Calculated properties

Compound; Case; Theory; Remark; Result
HO2⁻ cleavage of the Si–N bond in Si(NHSiH3)2(NH2)–NHSiH3 (Si3N4 cluster model) in aqueous solution, without O–O bond scission; 3 extra explicit H2O, [etchant] = 1 M, associative pathway; PBE0-D3(BJ)/SMD//B3LYP-D4; "this method missed its lab check; the change with temperature is unreliable; ωB97M-V's Si-N barriers are far below those from measured etch rates"; log10 of the Eyring rate constant per bond (s⁻¹) at 80 °C and 1 M etchant 3.2
the aqueous cleavage of the Zr-N bond of ZrF3-NH2 (a cluster model of the oxidised surface of a nitride of Zr) by acid hydrolysis with H3O⁺; 3 further explicit waters, etchant at 1 mol/L, hydrolysis; LC-ωPBE-D3(BJ)/SMD//B3LYP-D4; "this method missed its lab check; the change with temperature is unreliable; the metal has fewer neighbors than in many solids, so may react far more easily than its film; the metal may hold too few waters; ωB97M-V's barriers on metals are below measured ones"; "log10 of the Eyring rate constant per bond (s⁻¹) at 80 °C and 1 M etchant 5.8; log10 of the Eyring rate constant per bond (s⁻¹) at 160 °C and 1 M etchant 7.3"
hydrolytic cleavage of the yttrium–oxygen bond of the Y2O3 model compound YCl2(H2O)-OY(OH)2(H2O) by H2O in an aqueous medium; hydrolysis in pure water, 3 additional explicit water molecules; ωB97M-V/C-PCM//B3LYP-D4; "this method missed its lab check; the change with temperature is unreliable; the metal has fewer neighbors than in many solids, so may react far more easily than its film; the metal may hold too few waters; ωB97M-V's barriers on metals are below measured ones; forms with a further bridge, which can be much lower, were left out"; "log10(k_Eyring/s⁻¹) per bond at 80 °C in pure water 1.8; log10(k_Eyring/s⁻¹) per bond at 160 °C in pure water 3.6"
F⁻ attack on a Ge(OH)3-OGe(OH)3 cluster representing GeO2 with Ge–O bond rupture in aqueous medium; 4 extra explicit H2O, [etchant] = 1 M, associative pathway; ωB97M-V/C-PCM//B3LYP-D4; "this method missed its lab check; the change with temperature is unreliable"; log10 of the Eyring rate constant per bond (s⁻¹) at 80 °C and 1 M etchant 2.1